Simulation summary

Within RPBE//rev-vdW-DF2, MoCl₄ on the (110) surface of molybdenum precovered with 5.3 hydrogen atoms per nm² (periodic surface cell of 1.12 square nanometres) (remark: the same calculation in rev-vdW-DF2 missed its lab check on clean surfaces; it may split as it lands) is found to have an E_ads (negative if bound) of -3.55 eV.
Ta replacing Ti at the 180° (100) DW in tetragonal-phase PbTiO₃ (strained to match SrTiO₃ in a and b, defect carrying charge +1 at (0.5, 0.5, 0.5) in units of the non-polar parent's lattice vectors, sheet density of one defect per 65 Å² of wall) was studied in r2SCAN on r2SCAN+rVV10 geometries (remark: not checked against measurements; uncorrected for its images' field, which can attract the wall), where its Eb to the domain wall (positive if attractive) equals 0.043 eV and its magnitude of ΔE between the domains on either side of the wall equals 0.001 eV.
A C atom (bonded to 3 H and C; one of 3 alike) of intact adsorbed GaEt3 on clean NiAl(110) surface (1.08 nm⁻² coverage) was studied in PBEsol ΔSCF on r2SCAN+rVV10 geometries (remark: its lab check passed, but had no case like this; at best metastable, as a reacted form is lower), where its binding energy Eb of the carbon 1s level with respect to the Fermi energy after calibration to one experimental line equals 284.29 eV.
Within DD-PBE0, V_O filled by one H in low-density amorphous InGaZnO₄ (mass density 4.75 g/cm³) (remark: a learned potential made the glass; not checked against measurements; leaves out levels buried in the valence band; some of its traps are shallow in r2SCAN, and may ionise in a larger cell) is found to have a site-to-site standard deviation of the filled Kohn-Sham defect level, q = -1 of 0.47 eV.
An O atom (bonded to 2 In, 1 Ga and 1 Zn; 2.69 Å from the defect) at interstitial H (charge +1; as a hydroxyl; nearest metals Ga at 2.3 Å, Zn at 2.5 Å, In at 2.5 Å, Ga at 2.6 Å and Zn at 2.9 Å) in amorphous phase of In-Ga-Zn-O with 2:1:2 cation stoichiometry was studied in r²SCAN (remark: such values missed their lab check; a learned potential made the glass), where its ¹⁷O quadrupole coupling C_Q (eQV_zz/h) equals 2.53 MHz and its EFG asymmetry parameter η equals 0.62.
An O atom (bonded to 3 Ga at 1.86 to 1.99 Å) in amorphous phase of In-Ga-Zn-O with 1:4:1 cation stoichiometry (no defects, quench #1) was studied in r²SCAN (remark: such values missed their lab check; a learned potential made the glass), where its ¹⁷O quadrupole coupling C_Q (eQV_zz/h) equals 6.30 MHz and its EFG asymmetry parameter η equals 0.25.
Zn on Si's site in diamond cubic Si (Fd-3m) (neutral, 2 unpaired electrons, 1e20 defects/cm³) was studied in HSE06 (partly with r2SCAN force constants) + T-matrix and Boltzmann transport (remark: the same calculation in r2SCAN missed its lab check; leaves out scattering by the defect's spin or reorientation; rough, as its electronic state depends on the k-points), where its average mass-only phonon-defect scattering rate at 1 THz equals 0.049 ns⁻¹, its average mass-only phonon-defect scattering rate at 1.5 THz equals 0.29 ns⁻¹, its average mass-only phonon-defect scattering rate at 2 THz equals 1.2 ns⁻¹, its average mass-only phonon-defect scattering rate at 3 THz equals 20 ns⁻¹, its average mass-only phonon-defect scattering rate at 4 THz equals 67 ns⁻¹ and its average mass-only phonon-defect scattering rate at 6 THz equals 33 ns⁻¹.
Within rev-vdW-DF2, SiCl₃N(CH₃)₂ on Si-terminated NiSi₂(111) is found to have a C–N bond length in the adsorbate of 1.47 Å, a N–Si bond length in the adsorbate of 1.72 Å and a r_max(Si–Cl), adsorbate-internal bonds of 2.06 Å.